Cu2RhBr6 (space group C2/m) by r2SCAN+U+rVV10 => Cu-site V<sub>zz</sub> -5.95 ×10²¹ V/m², asymmetry parameter η of the Cu EFG tensor 0.01, absolute value of the nuclear quadrupole coupling constant of copper 31.7 MHz, highest Cu NQR frequency 15.8 MHz, Rh-site V<sub>zz</sub> -2.83 ×10²¹ V/m², asymmetry parameter η of the Rh EFG tensor 0.54
intermetallic Cr<sub>4</sub>Pt<sub>15</sub>Cu (space group P4/mmm) by DFT-r2SCAN => Cu-site V<sub>zz</sub> 1.09 ×10²¹ V/m², asymmetry parameter η of the Cu EFG tensor 0.00, absolute value of the nuclear quadrupole coupling constant of copper 5.81 MHz, highest Cu NQR frequency 2.91 MHz
intermetallic MgNiGa (space group Imma) by DFT-r2SCAN => Mg-site V<sub>zz</sub> 0.65 ×10²¹ V/m², asymmetry parameter η of the Mg EFG tensor 0.71, absolute value of the nuclear quadrupole coupling constant of magnesium 3.13 MHz, highest Mg NQR frequency 0.868 MHz, Ni-site V<sub>zz</sub> -3.21 ×10²¹ V/m², asymmetry parameter η of the Ni EFG tensor 0.37
Mn<sub>3</sub>TeO<sub>8</sub> (space group Cmc2<sub>1</sub>) by r2SCAN+U => Te-site V<sub>zz</sub> 6.11 ×10²¹ V/m², asymmetry parameter η of the Te EFG tensor 0.69
BaSiP<sub>2</sub> (space group I-42d) by r2SCAN+rVV10 => Ba-site V<sub>zz</sub> 4.87 ×10²¹ V/m², asymmetry parameter η of the Ba EFG tensor 0.00, absolute value of the nuclear quadrupole coupling constant of barium 27.8 MHz, highest Ba NQR frequency 13.9 MHz, Si-site V<sub>zz</sub> 2.39 ×10²¹ V/m², asymmetry parameter η of the Si EFG tensor 0.00
Sm2Zn6Ge3 (space group P-62m) by DFT-r2SCAN => Ge-site V<sub>zz</sub> 3.43 ×10²¹ V/m², asymmetry parameter η of the Ge EFG tensor 0.32, absolute value of the nuclear quadrupole coupling constant of germanium 16.2 MHz, highest Ge NQR frequency 2.69 MHz
calcium nickel gallium silicide CaNiGaSi (space group R3m) by DFT-r2SCAN => Si-site V<sub>zz</sub> 4.87 ×10²¹ V/m², asymmetry parameter η of the Si EFG tensor 0.00
titanium tin oxide Ti<sub>2</sub>SnO<sub>6</sub> (space group P-31m) by DFT-r2SCAN => O-site V<sub>zz</sub> 6.87 ×10²¹ V/m², asymmetry parameter η of the O EFG tensor 0.44, absolute value of the nuclear quadrupole coupling constant of oxygen 4.25 MHz, highest O NQR frequency 1.23 MHz
copper aluminum ditelluride (space group I-42d) by r2SCAN+rVV10 => Cu-site V<sub>zz</sub> 0.38 ×10²¹ V/m², asymmetry parameter η of the Cu EFG tensor 0.00, absolute value of the nuclear quadrupole coupling constant of copper 2.00 MHz, highest Cu NQR frequency 0.998 MHz, Al-site V<sub>zz</sub> -0.022 ×10²¹ V/m², asymmetry parameter η of the Al EFG tensor 0.00
intermetallic Mg<sub>2</sub>Cu<sub>6</sub>Ga<sub>5</sub> (space group Pm-3) by DFT-r2SCAN => Mg-site V<sub>zz</sub> -1.64 ×10²¹ V/m², asymmetry parameter η of the Mg EFG tensor 0.51, absolute value of the nuclear quadrupole coupling constant of magnesium 7.89 MHz, highest Mg NQR frequency 2.26 MHz
Na2Mg3F8 (space group C2/m) by DFT-r2SCAN => Na-site V<sub>zz</sub> -0.46 ×10²¹ V/m², asymmetry parameter η of the Na EFG tensor 0.05, absolute value of the nuclear quadrupole coupling constant of sodium 1.15 MHz, highest Na NQR frequency 0.576 MHz
strontium yttrium silver sulfide SrYAgS<sub>3</sub> (space group Cmcm) by DFT-r2SCAN => Ag-site V<sub>zz</sub> 3.68 ×10²¹ V/m², asymmetry parameter η of the Ag EFG tensor 0.50, Sr-site V<sub>zz</sub> -2.02 ×10²¹ V/m², asymmetry parameter η of the Sr EFG tensor 0.96, absolute value of the nuclear quadrupole coupling constant of strontium 14.9 MHz, highest Sr NQR frequency 2.29 MHz
cesium calcium gallium telluride CsCaGaTe<sub>3</sub> (space group Cmcm) by r2SCAN+rVV10 => Cs-site V<sub>zz</sub> 2.97 ×10²¹ V/m², asymmetry parameter η of the Cs EFG tensor 0.20, absolute value of the nuclear quadrupole coupling constant of cesium 0.246 MHz, highest Cs NQR frequency 0.053 MHz, Ca-site V<sub>zz</sub> 1.06 ×10²¹ V/m², asymmetry parameter η of the Ca EFG tensor 0.40
Rb<sub>6</sub>OI<sub>2</sub>Cl<sub>2</sub> (space group C2/m) by r2SCAN+rVV10 => O-site V<sub>zz</sub> 0.63 ×10²¹ V/m², asymmetry parameter η of the O EFG tensor 0.64, absolute value of the nuclear quadrupole coupling constant of oxygen 0.389 MHz, highest O NQR frequency 0.109 MHz, I-site V<sub>zz</sub> -4.41 ×10²¹ V/m², asymmetry parameter η of the I EFG tensor 0.26
La2GeSi (space group C2/m) by DFT-r2SCAN => Ge-site V<sub>zz</sub> -10.5 ×10²¹ V/m², asymmetry parameter η of the Ge EFG tensor 0.54, absolute value of the nuclear quadrupole coupling constant of germanium 49.6 MHz, highest Ge NQR frequency 8.06 MHz, Si-site V<sub>zz</sub> -3.62 ×10²¹ V/m², asymmetry parameter η of the Si EFG tensor 0.67
intermetallic MnFeGa (space group Pnma) by DFT-r2SCAN => Ga-site V<sub>zz</sub> 4.77 ×10²¹ V/m², asymmetry parameter η of the Ga EFG tensor 0.38, absolute value of the nuclear quadrupole coupling constant of gallium 19.7 MHz, highest Ga NQR frequency 10.1 MHz
intermetallic Zr<sub>10</sub>VBi<sub>5</sub> (space group I422) by DFT-r2SCAN => V-site V<sub>zz</sub> 4.84 ×10²¹ V/m², asymmetry parameter η of the V EFG tensor 0.00, absolute value of the nuclear quadrupole coupling constant of vanadium 6.08 MHz, highest V NQR frequency 1.30 MHz
C<sub>3</sub>H<sub>14</sub>N<sub>2</sub>O<sub>11</sub>S<sub>2</sub>U (space group P2/c) by r2SCAN+rVV10 => N-site V<sub>zz</sub> 1.99 ×10²¹ V/m², asymmetry parameter η of the N EFG tensor 0.33, absolute value of the nuclear quadrupole coupling constant of nitrogen 0.982 MHz, highest N NQR frequency 0.818 MHz, U-site V<sub>zz</sub> 103 ×10²¹ V/m², asymmetry parameter η of the U EFG tensor 0.01
C<sub>7</sub>H<sub>8</sub>N<sub>2</sub>OS (space group P2<sub>1</sub>/c) by r2SCAN+rVV10 => O-site V<sub>zz</sub> -13.7 ×10²¹ V/m², asymmetry parameter η of the O EFG tensor 0.28, absolute value of the nuclear quadrupole coupling constant of oxygen 8.51 MHz, highest O NQR frequency 2.52 MHz, S-site V<sub>zz</sub> 16.7 ×10²¹ V/m², asymmetry parameter η of the S EFG tensor 0.54
Rh5Ga2P (space group Pbam) by DFT-r2SCAN => Ga-site V<sub>zz</sub> 6.64 ×10²¹ V/m², asymmetry parameter η of the Ga EFG tensor 0.12, absolute value of the nuclear quadrupole coupling constant of gallium 27.5 MHz, highest Ga NQR frequency 13.8 MHz, P-site V<sub>zz</sub> 4.66 ×10²¹ V/m², asymmetry parameter η of the P EFG tensor 0.31
MgCdPo<sub>2</sub> (space group R3m) by r2SCAN+rVV10 => Mg-site V<sub>zz</sub> 0.084 ×10²¹ V/m², asymmetry parameter η of the Mg EFG tensor 0.00, absolute value of the nuclear quadrupole coupling constant of magnesium 0.406 MHz, highest Mg NQR frequency 0.122 MHz, Cd-site V<sub>zz</sub> -0.189 ×10²¹ V/m², asymmetry parameter η of the Cd EFG tensor 0.00
intermetallic YPd<sub>6</sub>Au<sub>5</sub> (space group Cmmm) by DFT-r2SCAN => Y-site V<sub>zz</sub> 2.20 ×10²¹ V/m², asymmetry parameter η of the Y EFG tensor 0.92
barium lanthanum yttrium telluride Ba<sub>3</sub>La<sub>2</sub>YTe<sub>6</sub> (space group C2/m) by r2SCAN+rVV10 => La-site V<sub>zz</sub> 0.87 ×10²¹ V/m², asymmetry parameter η of the La EFG tensor 0.28, absolute value of the nuclear quadrupole coupling constant of lanthanum 4.35 MHz, highest La NQR frequency 0.925 MHz, Y-site V<sub>zz</sub> 0.26 ×10²¹ V/m², asymmetry parameter η of the Y EFG tensor 0.77
Y<sub>8</sub>GeP<sub>3</sub>Te<sub>3</sub> (space group R-3m) by r2SCAN+rVV10 => Te-site V<sub>zz</sub> -4.31 ×10²¹ V/m², asymmetry parameter η of the Te EFG tensor 0.25